* 2H-AgGaO₂: r2SCAN frequency ω of the strongest infrared-active mode 365 cm^-1, IR intensity of the most intense mode 1425 km/mol, infrared intensity sum 2289 km/mol, highest longitudinal-optic (LO) polar mode frequency 687 cm^-1
* AgInO(SeO4) (space group C2/c): r²SCAN + spin-orbit coupling (remark: The undoped crystal's own electrons and holes change the coefficient by 10 μV/K or more up to 10¹⁹ per cm³ at 900 K, and the second set's often at heavier doping and lower temperature too. Those values, of which some even have their sign reversed, hang on the gap, and on giving electrons and holes the same relaxation time. r2SCAN usually makes a gap too narrow. HSE06 gives these bands a gap of 2.26 eV) undoped electrical conductivity over relaxation time along the best-conducting direction at 600 K 0.00038 ×10¹⁸ per Ω m s, undoped electrical conductivity over relaxation time along the best-conducting direction at 900 K 0.022 ×10¹⁸ per Ω m s, undoped σ/τ along the second-best conducting axis at 600 K 0.00036 ×10¹⁸ per Ω m s, undoped σ/τ along the second-best conducting axis at 900 K 0.021 ×10¹⁸ per Ω m s, undoped conductivity-to-relaxation-time ratio in the third most conductive principal direction at 600 K 0.00028 ×10¹⁸ per Ω m s, undoped conductivity-to-relaxation-time ratio in the third most conductive principal direction at 900 K 0.016 ×10¹⁸ per Ω m s
* CNb₂Sn MAX phase (space group P6₃/mmc): r2SCAN λep 0.47, Σλ_ν/λ for the three lowest phonon branches (ν = 1–3) 14 %, Tc 1.1 K, anisotropic superconducting transition temperature 1.4 K, superconducting transition temperature from the McMillan formula 1.3 K, Allen-Dynes superconducting critical temperature 1.4 K [experiment: superconducting temperature = 7.8 K]
* BeSe₂Zn (space group Pmn2₁), negative charge carriers (e⁻): HSE06 + spin-orbit coupling Seebeck coefficient α for a doping density of 1e+18/cm³ at 600 K -483 uV/K, Seebeck coefficient α for a doping density of 1e+19/cm³ at 600 K -308 uV/K, Seebeck coefficient α for a doping density of 1e+20/cm³ at 600 K -212 uV/K, Seebeck coefficient α for a doping density of 1e+21/cm³ at 600 K -109 uV/K